Computed values

Nb$_{2}$ZrSiC$_{4}$ (P3m1, #156) by r2SCAN meta-GGA => density 5.326 g/cm3, average nearest-neighbor distance 2.012 Å, unit cell dimension a 3.401 Å, c 10.99 Å, mean distance between the Nb site and its first-shell neighbors 2.070 Å
CuGa2SbS2 (I-4m2) by r2SCAN meta-GGA => density 4.914 g/cm3, average nearest-neighbor distance 2.387 Å, unit cell dimension a 3.996 Å, average distance from the Sb site to its 4 nearest neighbors 2.574 Å
Hg$_{2}$Mg$_{2}$S$_{3}$Se (R3m, #160) by HSE06 hybrid DFT => density 5.163 g/cm3, average nearest-neighbor distance 2.508 Å, unit cell dimension a 4.149 Å, c 40.44 Å, average distance from the Hg site to its 4 nearest neighbors 2.585 Å
Co$_{3}$Mo (P-6m2, #187) by DFT (PBEsol) => density 9.674 g/cm3, average nearest-neighbor distance 2.464 Å, unit cell dimension a 2.583 Å, c 8.104 Å, average distance from the Mo site to its 12 nearest neighbors 2.596 Å
MgSc3Se (Cmmm) by r2SCAN meta-GGA => density 3.174 g/cm3, average nearest-neighbor distance 2.715 Å, unit cell dimension a 7.011 Å, b lattice parameter 14.09 Å, c 5.045 Å, average distance from the Se site to its 6 nearest neighbors 2.548 Å
CoTi (Pm-3m, #221), +2% biaxial strain in the (110) plane by DFT (PBEsol) => density 6.851 g/cm3, average nearest-neighbor distance 2.528 Å, shortest Co nearest-neighbour distance 2.528 Å, longest Co bond length in the first coordination shell 2.597 Å, (110) out-of-plane strain -2.092 %
GaB$_{4}$Sb$_{3}$P$_{2}$ (R3m, #160) by r2SCAN meta-GGA => density 5.004 g/cm3, average nearest-neighbor distance 2.172 Å, unit cell dimension a 3.384 Å, c 54.23 Å
LaFe2Sn (P63/mmc) by DFT (PBEsol) => density 7.419 g/cm3, average nearest-neighbor distance 2.578 Å, unit cell dimension a 4.424 Å, c 9.752 Å, average distance from the Sn site to its 6 nearest neighbors 2.561 Å
Al$_{5}$AgNi (R3m, #160) by r2SCAN meta-GGA => density 4.708 g/cm3, average nearest-neighbor distance 2.680 Å, unit cell dimension a 2.814 Å, c 46.52 Å, average distance from the Al site to its 12 nearest neighbors 2.800 Å
HgCdSSe (I-4m2, #119) by r2SCAN meta-GGA => density 6.401 g/cm3, average nearest-neighbor distance 2.590 Å, unit cell dimension a 8.537 Å, c 12.08 Å
CoTi2Te4 (C2/m) by r2SCAN meta-GGA => density 7.034 g/cm3, average nearest-neighbor distance 2.656 Å, unit cell dimension a 13.96 Å, b lattice parameter 3.826 Å, c 6.615 Å, β (conventional cell) 117.3 °
InK$_{2}$Br$_{4}$Cl (I4mm, #107) by r2SCAN meta-GGA => density 3.171 g/cm3, average nearest-neighbor distance 2.800 Å, unit cell dimension a 7.872 Å, c 9.264 Å, average distance from the K site to its 10 nearest neighbors 3.693 Å